First-principles data

At the PBE0-D3(BJ)/SMD//B3LYP-D4 with no outer waters level, the ligand exchange reaction [Pd(NH$_3$)(H$_2$O)$_3$]²⁺ + NH$_3$ → [Pd(NH$_3$)$_2$(H$_2$O)$_2$]²⁺ + H$_2$O in water (remark: the same calculation in ωB97M-V/SMD missed its lab check; the method's mean absolute error on like measurements is 8.8 log units) shows a log K for binding at 25 °C of 14.4.
According to PBE0-D3(BJ)/SMD//B3LYP-D4 with no outer waters, the displacement of 3 H$_2$O from [Pb(H$_2$O)$_6$]²⁺(aq) by C$_2$H$_2$N$_3$⁻(aq) to form [Pb(C$_2$H$_2$N$_3$)(H$_2$O)$_3$]⁺(aq) (ligand, in any protonation state: 1,2,4-triazole) (remark: the same calculation in ωB97M-V/SMD missed its lab check; the method's mean absolute error on like measurements is 8.8 log units) has a log K for binding at 25 °C of 10.9.
According to DLPNO-CCSD(T)/CBS//B3LYP-D4 plus ωB97M-V/SMD solvation with no outer waters, the aqueous equilibrium [Cu(CN)2(H2O)2]⁻ + CN⁻ ⇌ [Cu(CN)3]²⁻ + 2 H2O (ligand, in any protonation state: cyanide) (remark: the same calculation in ωB97M-V/SMD missed its lab check; the method's mean absolute error on like measurements is 9.5 log units) has a log K for binding at 25 °C of 9.8.
According to ωB97M-V/SMD//B3LYP-D4 with 12 explicit outer waters, the complexation reaction [Cu(H$_2$O)$_4$]⁺ + C$_4$H$_5$NO$_4$²⁻ → [Cu(C$_4$H$_5$NO$_4$)(H$_2$O)]⁻ + 3 H$_2$O in water (ligand, in any protonation state: iminodiacetate) (remark: this method missed its lab check; the method's mean absolute error on like measurements is 1.8 log units; a structure keeps a stray imaginary mode) has a log K for binding at 25 °C of 6.2 and a standard Gibbs free energy of reaction at 25 °C of -35.6 kJ/mol.
At the PBE0-D3(BJ)/SMD//B3LYP-D4 with no outer waters level, the formation of [In(CHN$_4$)(H$_2$O)$_5$]²⁺ from [In(H$_2$O)$_6$]³⁺ and CHN$_4$⁻ in aqueous solution with release of H$_2$O (ligand, in any protonation state: tetrazolate) (remark: the same calculation in ωB97M-V/SMD missed its lab check; the method's mean absolute error on like measurements is 8.8 log units) shows a log K for binding at 25 °C of 9.7.
At the ωB97M-V/SMD//B3LYP-D4 with 12 explicit outer waters level, the inner-sphere complexation of [ZrF$_2$(H$_2$O)$_6$]²⁺ with F⁻ in water to give [ZrF$_3$(H$_2$O)$_5$]⁺ and H$_2$O (remark: this method missed its lab check; the method's mean absolute error on like measurements is 1.8 log units) shows a log K for binding at 25 °C of 3.0 and a standard Gibbs free energy of reaction at 25 °C of -17.2 kJ/mol.
At the PBE0-D3(BJ)/SMD//B3LYP-D4 with 12 explicit outer waters level, the displacement of H$_2$O from [Cr(H$_2$O)$_6$]³⁺ by C$_2$H$_3$N$_3$ to form [Cr(C$_2$H$_3$N$_3$)(H$_2$O)$_5$]³⁺ in aqueous solution (ligand, in any protonation state: 1,2,4-triazole) (remark: the same calculation in ωB97M-V/SMD missed its lab check; the method's mean absolute error on like measurements is 2.2 log units) shows a log K for binding at 25 °C of 3.7.
According to ωB97M-V/SMD//B3LYP-D4 with no outer waters, the formation of [Ga(C$_6$H$_5$N$_3$)(OH)(H$_2$O)$_4$]²⁺ from [Ga(H$_2$O)$_6$]³⁺ and C$_6$H$_4$N$_3$⁻ in aqueous solution with release of H$_2$O (ligand, in any protonation state: benzotriazole) (remark: this method missed its lab check; the method's mean absolute error on like measurements is 8.1 log units) has a log K for binding at 25 °C of 16.0 and a standard Gibbs free energy of reaction at 25 °C of -91.4 kJ/mol.
According to ωB97M-V/C-PCM//B3LYP-D4 with no outer waters, the aqueous-phase reaction [Zn(NH$_3$)$_3$(H$_2$O)$_3$]²⁺ + NH$_3$ → [Zn(NH$_3$)$_4$]²⁺ + 3 H$_2$O (remark: the same calculation in ωB97M-V/SMD missed its lab check) has a log K for binding at 25 °C of 6.3.
According to PBE0-D3(BJ)/SMD//B3LYP-D4 with 12 explicit outer waters, the displacement of 2 H$_2$O from [Sn(H$_2$O)$_5$]²⁺(aq) by C$_2$H$_3$O$_2$⁻(aq) to form [Sn(C$_2$H$_3$O$_2$)(H$_2$O)$_3$]⁺(aq) (ligand, in any protonation state: acetate) (remark: the same calculation in ωB97M-V/SMD missed its lab check; the method's mean absolute error on like measurements is 2.2 log units) has a log K for binding at 25 °C of 2.6.
According to LC-ωPBE-D3(BJ)/SMD//B3LYP-D4 with no outer waters, the formation of [Ga(C$_2$H$_3$O$_2$)(H$_2$O)$_5$]²⁺ from [Ga(H$_2$O)$_6$]³⁺ and C$_2$H$_3$O$_2$⁻ in aqueous solution with release of H$_2$O (ligand, in any protonation state: acetate) (remark: the same calculation in ωB97M-V/SMD missed its lab check; the method's mean absolute error on like measurements is 8.8 log units) has a log K for binding at 25 °C of 14.4.
At the DLPNO-CCSD(T)/CBS//B3LYP-D4 plus ωB97M-V/SMD solvation with no outer waters level, the aqueous-phase reaction [Zn(H$_2$O)$_6$]²⁺ + C$_2$H$_7$NO → [Zn(C$_2$H$_7$NO)(H$_2$O)$_4$]²⁺ + 2 H$_2$O (ligand, in any protonation state: ethanolamine) (remark: the same calculation in ωB97M-V/SMD missed its lab check; the method's mean absolute error on like measurements is 9.5 log units) shows a log K for binding at 25 °C of 7.2.
At the PBE0-D3(BJ)/SMD//B3LYP-D4 with 12 explicit outer waters level, the aqueous binding of C$_4$H$_5$NO$_4$²⁻ to [Zn(H$_2$O)$_6$]²⁺ yielding [Zn(C$_4$H$_5$NO$_4$)(H$_2$O)$_3$] + 3 H$_2$O (ligand, in any protonation state: iminodiacetate) (remark: the same calculation in ωB97M-V/SMD missed its lab check; the method's mean absolute error on like measurements is 2.2 log units; a structure keeps a stray imaginary mode) shows a log K for binding at 25 °C of 15.8.
At the DLPNO-CCSD(T)/CBS//B3LYP-D4 plus ωB97M-V/SMD solvation with no outer waters level, the aqueous equilibrium [AuCl2]⁻ + Cl⁻ ⇌ [AuCl3]²⁻ (remark: the same calculation in ωB97M-V/SMD missed its lab check; the method's mean absolute error on like measurements is 9.5 log units) shows a log K for binding at 25 °C of -12.5.
At the ωB97M-V/SMD//B3LYP-D4 with no outer waters level, the ligand substitution reaction of [Ni(H$_2$O)$_6$]²⁺ with C$_6$H$_6$NO$_6$³⁻ that produces [Ni(C$_6$H$_6$NO$_6$)(H$_2$O)$_2$]⁻ and 4 H$_2$O in aqueous medium (ligand, in any protonation state: nitrilotriacetate) (remark: this method missed its lab check; the method's mean absolute error on like measurements is 8.1 log units) shows a log K for binding at 25 °C of 32.1 and a standard Gibbs free energy of reaction at 25 °C of -183.2 kJ/mol.
At the ωB97M-V/SMD//B3LYP-D4 with 12 explicit outer waters level, [Bi(H$_2$O)$_8$]³⁺(aq) + C$_2$H$_6$O$_7$P$_2$²⁻(aq) ⇌ [Bi(C$_2$H$_6$O$_7$P$_2$)(H$_2$O)$_6$]⁺(aq) + 2 H$_2$O (ligand, in any protonation state: 1-hydroxyethane-1,1-diphosphonate) (remark: this method missed its lab check; the method's mean absolute error on like measurements is 1.8 log units) shows a log K for binding at 25 °C of 9.9 and a standard Gibbs free energy of reaction at 25 °C of -56.7 kJ/mol.
At the PBE0-D3(BJ)/SMD//B3LYP-D4 with 12 explicit outer waters level, the conversion of [ZrCl$_2$(H$_2$O)$_6$]²⁺ to [ZrCl$_3$(H$_2$O)$_4$]⁺ in water by uptake of one Cl⁻ ion and loss of 2 H$_2$O (remark: the same calculation in ωB97M-V/SMD missed its lab check; the method's mean absolute error on like measurements is 2.2 log units) shows a log K for binding at 25 °C of 0.1.
At the r2SCAN-D4/SMD//B3LYP-D4 with no outer waters level, the aqueous equilibrium [Ni(H2O)6]²⁺ + NH2OH ⇌ [Ni(NH2OH)(H2O)5]²⁺ + H2O (ligand, in any protonation state: hydroxylamine) (remark: the same calculation in ωB97M-V/SMD missed its lab check; the method's mean absolute error on like measurements is 8.8 log units) shows a log K for binding at 25 °C of 3.9.
According to ωB97M-V/C-PCM//B3LYP-D4 with no outer waters, [Co(H$_2$O)$_6$]³⁺(aq) + C$_4$H$_4$O$_6$²⁻(aq) ⇌ [Co(C$_4$H$_4$O$_6$)(H$_2$O)$_4$]⁺(aq) + 2 H$_2$O (ligand, in any protonation state: L-tartrate) (remark: the same calculation in ωB97M-V/SMD missed its lab check) has a log K for binding at 25 °C of 43.6.
At the ωB97M-V/SMD//B3LYP-D4 with no outer waters level, the complexation equilibrium [Fe(NO$_3$)$_2$(H$_2$O)$_4$]⁺ + NO$_3$⁻ ⇄ [Fe(NO$_3$)$_3$(H$_2$O)$_2$] + 2 H$_2$O in water (ligand, in any protonation state: nitrate) (remark: this method missed its lab check; the method's mean absolute error on like measurements is 8.1 log units) shows a log K for binding at 25 °C of 5.6 and a standard Gibbs free energy of reaction at 25 °C of -32.1 kJ/mol.
At the LC-ωPBE-D3(BJ)/SMD//B3LYP-D4 with no outer waters level, the complexation reaction [Cu(C$_2$H$_4$NO$_2$)(H$_2$O)] + C$_2$H$_4$NO$_2$⁻ → [Cu(C$_2$H$_4$NO$_2$)$_2$]⁻ + H$_2$O in water (ligand, in any protonation state: glycinate) (remark: the same calculation in ωB97M-V/SMD missed its lab check; the method's mean absolute error on like measurements is 8.8 log units) shows a log K for binding at 25 °C of 7.5.
At the r2SCAN-D4/SMD//B3LYP-D4 with no outer waters level, C$_2$H$_3$O$_3$⁻ binding to [Fe(H$_2$O)$_6$]³⁺ in water to give [Fe(C$_2$H$_3$O$_3$)(H$_2$O)$_4$]²⁺ with release of 2 H$_2$O (ligand, in any protonation state: glycolate) (remark: the same calculation in ωB97M-V/SMD missed its lab check; the method's mean absolute error on like measurements is 8.8 log units) shows a log K for binding at 25 °C of 16.3.
At the LC-ωPBE-D3(BJ)/SMD//B3LYP-D4 with no outer waters level, the aqueous equilibrium [TaF6]⁻ + F⁻ ⇌ [TaF7]²⁻ (remark: the same calculation in ωB97M-V/SMD missed its lab check; the method's mean absolute error on like measurements is 8.8 log units) shows a log K for binding at 25 °C of 6.4.
At the PBE0-D3(BJ)/SMD//B3LYP-D4 with 12 explicit outer waters level, the displacement of H$_2$O from [Ir(NH$_3$)$_4$(H$_2$O)$_2$]³⁺ by NH$_3$ to form [Ir(NH$_3$)$_5$(H$_2$O)]³⁺ in aqueous solution (remark: the same calculation in ωB97M-V/SMD missed its lab check; the method's mean absolute error on like measurements is 2.2 log units) shows a log K for binding at 25 °C of 10.9.